r²SCAN+rVV10 predicts that La(0001) (P63/mmc) deposited on AgAlO2(11-20) (P63/mmc) has a minimum distance across the interface d_min of 2.23 Å and an interfacial dipole of -0.513 eV.